First-principles data

formula; space group; system; theory; remark; result
HfZrRu2Sb2; P-4m2; -1.2% uniaxial strain along [110]; GGA-PBEsol; -; cell volume per atom 20.3 Å3/atom
sodium silver titanium fluoride NaAgTiF₆; P312; -; GGA-PBEsol; -; "lowest zone-centre optic mode frequency (negative when imaginary) -30.26 1/cm; average electronic part of the relative permittivity 2.458; orientationally averaged refractive index in the long-wavelength limit 1.568"
Co; R3̄m; -; PBEsol+DMFT; -; "largest screened d-shell local moment in the paramagnetic phase 0.720 μ_B; largest instantaneous d-shell magnetic moment 1.608 μ_B; mass enhancement factor 2.103"
intermetallic Zr₂Zn₂Al₃In; Fmmm; -; PET-OMat-S (machine-learned potential); -; cell volume per atom 17.8 Å3/atom
tantalum tungsten silicide Ta₂WSi₆; C222; -; PET-MAD-S 1.6 (machine-learned potential); without LO-TO splitting; highest Γ-point phonon frequency 418 1/cm
titanium tungsten copper germanide TiWCu₂Ge₄; P4mm; -; PET-OMat-S (machine-learned potential); -; "isotropic shear modulus μ (Hill approximation) 52.90 GPa; E_Hill 139.5 GPa; C11 172.7 GPa; C12 125.4 GPa; C13 95.50 GPa; C33 176.4 GPa"
γ-TaNO; -; under biaxial strain of -2.4% in the (100) plane; GGA-PBEsol; -; "lowest zone-centre optic mode frequency (negative when imaginary) 72.58 1/cm; average electronic part of the relative permittivity 7.457; orientationally averaged refractive index in the long-wavelength limit 2.731"
PbGeTe₄; I422; -; sX-LDA; -; D(E) averaged from about 0.4 eV below to about 0.4 eV above EF 0.156 states/eV per atom